First-principles data

bare α-Al2O3(0001), C atom (bonded to 3 H and C, and to Al of the surface) of intact adsorbed GaEt3, coverage 0.73 per nm²
functional: HSE06 ΔSCF on r2SCAN+rVV10 geometries
remark: its lab check passed, but had no case like this; at best metastable, as a reacted form is lower
core-level C 1s binding energy (from the vacuum level of the adsorbate-free surface, calibrated to one measured line): 290.79 eV